{"formula": "monoclinic molybdenum tungsten selenide (Mo2WSe6)", "sg": "Cm", "xc": "r²SCAN+D3(BJ)", "lowest optical phonon frequency at Γ (imaginary shown as negative) [cm^-1]": 116.7}
{"formula": "tetragonal Y-Co-Ni-Pd compound Y6Co4NiPd", "sg": "I4/mmm", "case": "-1.2% uniaxial strain along [100]", "xc": "HSE", "average volume per atom [Å3/atom]": 20.4}